Calculated properties

[r2SCAN+rVV10] Pb2Se3 (space group R-3c, no. 167), (0001) biaxial strain, ε = +1%: cell length a = 7.382 Å, lattice constant c = 19.48 Å, theoretical density = 7.058 g/cm^3, mean nearest-neighbour distance = 2.880 Å, shortest center-to-vertex distance in the Se coordination polyhedron = 2.880 Å, maximum distance from Se to its first-shell neighbors = 2.980 Å
[OFR2] Cd2Y3 (space group P4/mmm, no. 123), external pressure of 6 GPa: electronic DOS in a window of about ±0.2 eV centered on the Fermi energy = 1.167 states/eV per atom
[AM05] ordered Sr0.5Ca0.5O2 (space group C2, no. 5): lowest zone-centre optic mode frequency (negative when imaginary) = 130.9 cm^-1
[r²SCAN] Tl2PbF2I4 (space group I4/mmm, no. 139): E_f = -1.08 eV/atom
[GGA-PBEsol] TiSSe (space group I2_12_12_1, no. 24): cell length a = 5.472 Å, unit-cell edge length b = 5.506 Å, lattice constant c = 10.16 Å, theoretical density = 3.447 g/cm^3, mean nearest-neighbour distance = 2.303 Å, shortest center-to-vertex distance in the Ti coordination polyhedron = 2.262 Å
[r2SCAN-L] Pt2AuSn4 (space group R-3m, no. 166), (0001) biaxial strain, ε = +2%: electronic DOS in a window of about ±0.2 eV centered on the Fermi energy = 0.342 states/eV per atom
[DFT-LDA] CsTlRuF6 (space group F-43m, no. 216) (remark: doubtful: the average over energy may be far from the value at the Fermi level itself, and can even change the other way): electronic DOS in a window of about ±0.2 eV centered on the Fermi energy = 0.899 states/eV per atom
[MACE-MPA-0 (machine-learned potential)] La3Fe2Ge4 (space group C2/m, no. 12): lowest zone-centre optic mode frequency (negative when imaginary) = 64.27 cm^-1
[GGA-PBEsol] Ni3Pt4Cu (space group P4/mmm): net magnetization = 0.41 μB per atom
[GGA-PBEsol] MgGaF5 (space group C2/c, no. 15): harmonic mean of the directional hole effective masses = 3.512 m_e
[OFR2] CaHfPb2O6 (space group F-43m): theoretical band gap = 2.72 eV
[SevenNet-0 (machine-learned potential)] Ca4PbO5 (space group I4, no. 79): incompressibility = 88 GPa
[PET-OMat-S (machine-learned potential)] Ti2CoAl4 (space group Cm, no. 8): Hill-averaged shear modulus G_H = 47.02 GPa, VRH Young's modulus = 123.5 GPa, VRH Poisson's ratio = 0.313, v_L (polycrystal) = 6.465 km/s, shear sound speed (polycrystalline) = 3.374 km/s, Debye temperature Θ_D from the average sound velocity = 454.9 K
[HSEsol] Pd2P (space group Cmc2_1, no. 36): V/N = 14.0 Å³ per atom
[PET-OMAD-S (machine-learned potential)] Ta4VW (space group C2/m, no. 12), +2.25% [010]/[001] shear strain: E(ε) − E(0) = 0.812 meV per atom, τ = 0.694 GPa
[SOGGA] Ti3NbC2N2 (space group R-3m, no. 166), external pressure of 9 GPa: V/N = 9.6 Å³ per atom